r²SCAN predicts that Zr3Cu2Al7 in R-3m has a states at the Fermi level of 0.31 per eV per atom.